H-passivated Ge(110), reaction H* + H* → H2(g) (recombinative desorption) at two top atoms that surface each other across a trough (Ge-H and Sn-H), A = 1.36 nm² per surface cell
functional: transition-state theory on rev-vdW-DF2//r2SCAN+rVV10
remark: r2SCAN+rVV10 missed its lab check on barriers
log10[k(300 °C)/s⁻¹]: 6.1
log10[k(400 °C)/s⁻¹]: 7.4
log10[k(500 °C)/s⁻¹]: 8.3

AlMe2Cl adsorbed on bare TiC(100), coverage 0.82 per nm², intact
functional: r2SCAN+rVV10
Bader charge on the adsorbate (net, positive for electron loss): 0.03 e
work function change upon adsorption: 0.29 eV